Computed values

Mg₂B₂₄C (space group P4̄n2) by DFT (r2SCAN) → energy above hull 0.0 meV/atom, cohesive energy 6.07 eV/atom, density 2.62 g/cm³
scheelite-type calcium chromate(VI) by DFT (r2SCAN) → elastic constant (C11) 148 GPa, elastic constant (C12) 64.3 GPa, elastic constant (C13) 61.3 GPa, elastic constant (C33) 128 GPa, elastic constant (C44) 41.3 GPa, elastic constant (C66) 44.0 GPa
CsSb2S4 (space group P-1) by r2SCAN+rVV10 shifted to the HSE06 gap → refractive index at 589 nm (at 19° from a) 2.70, refractive index at 589 nm (at 18° from b) 3.14, refractive index at 589 nm (at 29° from c) 3.23
In₈PdCa₂ (space group P4/mmm) by DFT (r2SCAN) → formation energy -0.44 eV per atom
Ti4CoIn3 (space group P4/mmm) by DFT (r2SCAN) → net magnetic moment 0.12 μB per atom
C₁₀H₁₂BN₃O₂ (space group Pc) by r2SCAN+rVV10 shifted to the HSE06 gap → onset of direct absorption at 1 per μm 3.97 eV, calculated onset above band gap 0.00 eV, onset of direct absorption at 10 per μm 4.01 eV, direct absorption at 589 nm 0.00 per μm, efficiency of an ideal solar cell 0.5 μm thick by direct absorption 0.0 %
Ga₂IrSc (space group Cmcm) by DFT (r2SCAN) → width of hyperbolic range 0.00 eV, mean interband ε2 from 800 to 2500 nm 29
AuRu₄Zr₅ (space group P4/mmm) by DFT (r2SCAN) → states at the Fermi level 0.41 per eV per atom